Computed values

TiCoGe (space group P63/mmc), on the lattice of MnCoGe by r2SCAN → density of states N(E) averaged over approximately EF ± 0.2 eV 0.594 states/eV per atom, spin polarization near the Fermi level 15.48 %, highest spin magnetic moment among all atomic sites 0.711 μB
Nb3W2Mo (space group #10) by TM → density of states N(E) averaged over approximately EF ± 0.2 eV 0.652 states/eV per atom
Ba2Au2CoO2Se2 (space group #139) by r2SCAN → density of states N(E) averaged over approximately EF ± 0.2 eV 0.063 states/eV per atom, spin polarization near the Fermi level -29.13 %, highest spin magnetic moment among all atomic sites 2.527 μB
SrAlSi (space group #63) by HSE06 → density of states N(E) averaged over approximately EF ± 0.2 eV 0.366 states/eV per atom
TaWTi (space group #38) by r²SCAN+SOC → density of states N(E) averaged over approximately EF ± 0.2 eV 1.068 states/eV per atom
ZnZr3N4 (space group #139) by PBEsol → density of states N(E) averaged over approximately EF ± 0.2 eV 0.233 states/eV per atom, G_VRH 150.6 GPa, E_Hill 375.6 GPa, elastic modulus C11 513.1 GPa, elastic modulus C12 132.0 GPa, elastic modulus C13 125.5 GPa
In2SiS (space group #166) by r2SCAN → density of states N(E) averaged over approximately EF ± 0.2 eV 0.385 states/eV per atom, average Fermi velocity 8.152 10⁵ m/s
MnFeIn2 (space group #225) by HSE06 → density of states N(E) averaged over approximately EF ± 0.2 eV 0.343 states/eV per atom, spin polarization near the Fermi level -15.38 %, highest spin magnetic moment among all atomic sites 4.354 μB